Computed values

| crystal | symmetry | system | functional | S (n$_{e}$ = 10¹⁹ cm⁻³, T = 600 K, constant τ) [uV/K] | thermopower at 600 K for 10¹⁹ cm⁻³ hole doping within the constant scattering time approximation [uV/K] |
|---|---|---|---|---|---|
| ScZnCuTl$_{2}$Te$_{4}$ | R3m, no. 160 | temperature: 600, doping: 19 | a constant relaxation time in r2SCAN with spin-orbit coupling | 8 | 117 |